Computed values

We ran r²SCAN molecular dynamics on a primary knock-on arsenic atom in AlAs (space group F-43m, No. 216) (PKA coordinated by 4 Al, 144-atom supercell, 0 K, recoil direction [1 0.08 0.09], 55° from the direction to a bonded neighbor, impact parameter 1.5 Å with the Al atom 4.5 Å ahead) (remark: not checked against measurements; from the kinematics of one head-on collision with a free atom) and found that its minimum Xe ion energy to give the threshold recoil (for any lasting damage) is 14.8 eV and its minimum electron energy to give the threshold recoil (for any lasting damage) is 349 keV.